r2SCAN+rVV10 gives the reaction Si-H* + AlMe3 → Si-AlMe2* + CH4 (ligand exchange on a hydrogen-ended surface) on Si(110), with one H on each top Si atom (1.25 nm² cell) a H-C distance at the transition state (a bond that the reaction forms) of 1.56 Å, a Al-Si distance at the transition state (a bond that the reaction forms) of 2.70 Å, a Si-H distance at the transition state (a bond that the reaction breaks) of 1.94 Å, a Al-C distance at the transition state (a bond that the reaction breaks) of 2.09 Å and a lower bound on the transition state's imaginary frequency of 1189 cm-1.

r2SCAN+rVV10 gives the reaction Ge-H* + GaMe3 → Ge-GaMe2* + CH4 (ligand exchange on a hydrogen-ended surface) on Ge(100)-(2×1), with one H on each dimer atom (1.28 nm² cell) a H-C distance at the transition state (a bond that the reaction forms) of 1.58 Å, a Ga-Ge distance at the transition state (a bond that the reaction forms) of 2.75 Å, a Ge-H distance at the transition state (a bond that the reaction breaks) of 1.88 Å, a Ga-C distance at the transition state (a bond that the reaction breaks) of 2.16 Å and a lower bound on the transition state's imaginary frequency of 1049 cm-1.

r2SCAN+rVV10 predicts that the reaction O-H* + O-AlMeCl* → (O)2AlCl* + CH4 (later ligand exchange; following O-H* + AlMe2Cl → O-AlMeCl* + CH4; the grafted Al is bonded to one O and two OH of the surface) on amorphous Ta2O5 surface with an OH density of 4.7 nm⁻² (lateral cell area of 1.27 nm²) (remark: one patch of a glass that a learned potential made) has a H-C distance at the transition state (a bond that the reaction forms) of 1.43 Å, a O-H distance at the transition state (a bond that the reaction breaks) of 1.24 Å, a Al-C distance at the transition state (a bond that the reaction breaks) of 2.09 Å and a lower bound on the transition state's imaginary frequency of 1128 cm-1.